Simulation summary

Si substituting for Hf at the (110) twin boundary in monoclinic HfO2, charge 0, one solute atom per 1.15 nm²
functional: DD-PBE0
remark: not checked against measurements
E_seg at the most stable segregation site, relative to a substitutional site in bulk HfO2 (negative if bound): -1.18 eV

Si–O scission in SiO2 by NH2OH(aq) (attacking atom: O, cluster model: SiF3-OSiH3), 3 further explicit waters, etchant at 1 mol/L, associative path
functional: PBE0-D3(BJ)/SMD//B3LYP-D4
remark: this method missed its lab check
ΔG‡ at 25 °C (maximum rise in G from the reactants or any prior minimum): 38.1 kJ mol⁻¹
log10 of the Eyring rate constant per bond (s⁻¹) at 25 °C and 1 M etchant: 6.1

conversion of the ring species cyclo[C(O)CCH2CHCHCHCHCH]* to cyclo[C(O)CCH2CHCHCCHCH]* with release of H* onto Rh(100)
functional: RPBE//rev-vdW-DF2
activation barrier relative to the adsorbed reactant: 0.55 eV

Si0.75Ge0.25(001) channel strained to Si with HfO2/SiO2 as gate dielectric, Si atom (bonded to 3 Si at 2.34 to 2.51 Å; 2.2 Å from the defect's centre; 3.2 Å into the Si0.75Ge0.25 from the Si0.75Ge0.25/SiO2 interface at the channel's upper face) at a Si vacancy (charge 0; 1.7 Å into the Si0.75Ge0.25 from the Si0.75Ge0.25/SiO2 interface at the channel's upper face) in a stack
functional: HSE06
remark: one small model of the interface; the alloy is an ordered stand-in; atoms move off their sites
IAO atomic charge of silicon in the electronic ground state: 0.01 e

Si3H8_ad → SiH3SiH2_ad + SiH3_ad on I-precovered Mo3Si(110) (Si-term., 5.9 I_ad/nm²), 1.35 nm² cell
functional: harmonic transition-state theory on RPBE//rev-vdW-DF2
remark: it may split as it lands; the layer rearranges into a higher form than its reference, and a lower one may exist; no saddle, and the path may rise further; the reactant is unbound in this method, so this means little
log10 of the rate constant of the forward reaction in s⁻¹ at 200 °C: -19.9
log10 of the rate constant of the forward reaction in s⁻¹ at 300 °C: -14.8
log10 of the rate constant of the forward reaction in s⁻¹ at 400 °C: -11.2

short-circuited W(110)/Hf0.5Zr0.5O2(001)/W(110) capacitor with a polar Pca2_1 film, 8 cation planes thick, ordered alloy, bcc W strained to fit the film, abrupt single-domain model, polarization counted from cubic fluorite, polarized from bottom to top, with one added O atom in the bottom electrode, one per 79 Å², neutral cell, planes counted from the interface that the polarization points away from
functional: r2SCAN+rVV10
remark: not checked against measurements; the added atom left the layer that it was put in
plane-resolved DOS at E = EF in cation plane no. 1: 0.096 per eV per cation
plane-resolved DOS at E = EF in cation plane no. 2: 0.0058 per eV per cation
plane-resolved DOS at E = EF in cation plane no. 3: 0.00028 per eV per cation
plane-resolved DOS at E = EF in cation plane no. 4: 2.4e-05 per eV per cation
plane-resolved DOS at E = EF in cation plane no. 5: 4.7e-05 per eV per cation
plane-resolved DOS at E = EF in cation plane no. 6: 0.00056 per eV per cation

Pb/1T-PtS2 monolayer (single adatom)
functional: transition-state theory on r2SCAN+rVV10
remark: this method missed its lab check on barriers; may depend on the cell and k-mesh; only a scale, as the barrier is under 3 kT
surface-diffusion hop rate per path, lowest-barrier direction, 100 °C: 9.7e+10 s⁻¹
surface-diffusion hop rate per path, lowest-barrier direction, 250 °C: 2.2e+11 s⁻¹
surface-diffusion hop rate per path, lowest-barrier direction, 400 °C: 3.5e+11 s⁻¹

the reaction (Cp)* → cyclo[CCHCHCHCH]* + H* on Sc/Si-terminated ScSi(010) (axes c < a < b)
functional: harmonic transition-state theory on rev-vdW-DF2
remark: this method missed its lab check on barriers
log10 of the rate constant of the forward reaction in s⁻¹ at 200 °C: -2.5
log10 of the rate constant of the forward reaction in s⁻¹ at 300 °C: 0.2
log10 of the rate constant of the forward reaction in s⁻¹ at 400 °C: 2.0
base-10 logarithm of the per-site reverse rate constant in s⁻¹ at 300 °C and unit coverages: 3.3

the gas-phase dissociative electron attachment e⁻ + Nb(O)H(OiPr)2 → NbH(OiPr)2⁻ + O
functional: ωB97M-V//ωB97X-D3(BJ)
remark: not checked against measurements; a ground state's spin is unsure
Eth (thermochemical, 0 K): 7.33 eV

amorphous In2O3, O atom (bonded to 4 In; 3.12 Å from the defect) at an O vacancy (charge +2; the missing O was bonded to 3 In; nearest metals In at 2.3 Å, In at 2.3 Å, In at 2.6 Å, In at 3.0 Å and In at 3.5 Å)
functional: r2SCAN
remark: such values missed their lab check; a learned potential made the glass; includes a lasting rearrangement of the glass
C_Q(¹⁷O): 3.58 MHz
electric field gradient asymmetry parameter: 0.35

decomposition of surface-bound IrF6 to surface-bound IrF5 and F on Ir(111) with 21.3 coadsorbed B atoms per nm², 1.03 nm² cell
functional: harmonic transition-state theory on RPBE//rev-vdW-DF2
remark: the surface itself rearranges; an adsorbed state may be short-lived; the search may have missed a lower arrangement of the layer; may be too fast, as any rise to the separated fragments isn't counted
log10 of the rate constant of the forward reaction in s⁻¹ at 200 °C: 12.2
log10 of the rate constant of the forward reaction in s⁻¹ at 300 °C: 12.3
log10 of the rate constant of the forward reaction in s⁻¹ at 400 °C: 12.3

amorphous SiO2 surface with an OH density of 4.1 nm⁻², etch step (*O)2Si(OH)2 + HF(g) + NH3(g) → (*O)SiF(OH)2 + *OH + NH3(g) (HF breaking the Si-O back bond, with NH3 as the proton's relay), at a site where one Si atom starts bonded to O at 1.60, O at 1.63, O at 1.64, O at 1.64 Å, 1.45 nm² cell
functional: ωB97M-V//r2SCAN+rVV10 with a CCSD(T) cluster correction
remark: not checked against measurements; a proton is already shared or passed in the adsorbed state; one patch of a glass that a learned potential made; one site of one small amorphous model; the surface is metastable, as it has a lower form
E_coads of both molecules before reaction (negative if bound): -1.54 eV